Simulation summary

According to transition-state theory on r2SCAN+rVV10 (no better than guessing on published processes), the initial uptake of RuO4 after the inhibitor butylamine (100 Pa; a full layer wherever it stays) on pristine TiN(100) compared to amorphous Si3N4 bearing NH2 (4.3 nm⁻²) and NH (4.3 nm⁻²) (under 10 Pa of precursor) (remark: this method missed its lab check on sticking probabilities; first steps on ideal surfaces, not a film's selectivity; one patch of a glass that a learned potential made; the limits are for a further step that takes 1 s or no time; the slab has a lower form; this approach missed its lab check on selectivity; uptake on Si3N4 may be too low; uptake on TiN(100) is rough) has a lower bound on log10 of the TiN(100):Si3N4 uptake-rate ratio at 150 °C of 7.5, a lower bound on log10 of the TiN(100):Si3N4 uptake-rate ratio at 350 °C of 6.4, an upper limit of log10 of the uptake rate on TiN(100) over that on Si3N4 at 150 °C of 10.4 and an upper limit of log10 of the uptake rate on TiN(100) over that on Si3N4 at 350 °C of 8.4.